DFT results

crystal & system & method & remark & result \\
\hline
La–Y co-doped polar o-phase HfO$_{2}$ (Pca2_1) with La on 6.25% and Y on 6.25% of cation sites, compensated by vacancies on 3.12% of O sites & fully relaxed, single Hf$_{28}$La$_{2}$Y$_{2}$O$_{62}$ SQS & r²SCAN+rVV10 & - & effective coordination number of La 6.8; average bond length of La 2.406 Å; effective coordination number of Hf 6.5; average bond length of Hf 2.126 Å; effective coordination number of Y 6.9; average bond length of Y 2.289 Å \\
amorphous In-Zn-O with In:Zn = 1:5 & O atom (bonded to 1 In and 3 Zn; to 4 Zn without the defect; 3.00 Å from the defect) at interstitial H (charge -1; as a hydroxyl; nearest metals Zn at 2.4 Å, Zn at 2.5 Å, Zn at 2.5 Å, Zn at 2.6 Å and Zn at 2.7 Å) & r2SCAN meta-GGA & such values missed their lab check; a learned potential made the glass; metals trap two of the electrons, and in HSE06 such forms are almost never as stable as charge +1; includes a lasting rearrangement of the glass & C_Q (e²qQ/h) of ¹⁷O -1.10 MHz; quadrupolar asymmetry 0.44 \\
the gas-phase dissociation Zr(SiH3)(OMe)3⁺ → Zr(OMe)3⁺ + SiH3 & - & ωB97M-V//ωB97X-D3(BJ) & not checked against measurements & fragmentation energy at 0 K 0.79 eV \\
Ge(110) surface with all other surface sites capped by H & reaction Ge2H6(g) → Ge2H5* + H* (dissociative adsorption) at two bonded surface atoms (bare Ge and bare Ge), 1.36 nm² surface cell & transition-state theory on r²SCAN+rVV10 & this method missed its lab check on barriers & log10 r (r in s⁻¹ per free site), from the gas phase at 1 Torr and 300 °C -1.2; log10 r (r in s⁻¹ per free site), from the gas phase at 1 Torr and 400 °C -0.8; log10 r (r in s⁻¹ per free site), from the gas phase at 1 Torr and 500 °C -0.5; lg(k/s⁻¹), adsorbed state → TS, at 300 °C 6.2; lg(k/s⁻¹), adsorbed state → TS, at 400 °C 7.1; lg(k/s⁻¹), adsorbed state → TS, at 500 °C 7.8 \\